Within PET-OMAD-S (machine-learned potential), Zn$_4$SSe$_2$Te (I$\bar{4}$2m) (remark: without LO-TO splitting) is found to have a top optical phonon of 295 cm⁻¹.
Within MS-PBEl, Cd$_3$MnO$_4$ (Pmmm) (remark: doubtful: it includes the strain energy of another functional's geometry) is found to have an energy of formation of -1.04 eV per atom.
Within PBEsol+DMFT, GaAlMn$_2$LaB (P4mm) is found to have a calculated band gap of 0.00 eV.
Hg8S3Se5 (R3m) was studied in r2SCAN meta-GGA, where its density equals 7.712 g/cm³, its mean distance to the nearest neighbour equals 2.618 Å, its lattice constant a equals 4.302 Å, its lattice constant c equals 84.44 Å and its mean distance from the Hg site to its 4 nearest neighbours equals 2.637 Å.
As measured, Ta2H (phase not stated) has a formation enthalpy of -0.113 eV/atom (single crystal, 298 K). Within SOGGA, β-Ta$_2$H is found to have an energy of formation of -0.21 eV per atom.
Within MS2, SrAl2Si2O8 (P-3) (remark: doubtful: it includes the strain energy of another functional's geometry) is found to have an energy of formation of -3.17 eV per atom.
When BaO (NaCl type, Fm-3m) is measured, the formation enthalpy is -553.5 kJ/mol (298 K). B8 BaO was studied in r2SCAN meta-GGA, where its energy of formation equals -2.79 eV per atom.
Within MS1, BC8 Si (-1% (111) biaxial strain) is found to have an energy relative to the unstrained cell of 2.617 meV/atom and a mean in-plane stress, positive in tension of -2.284 GPa.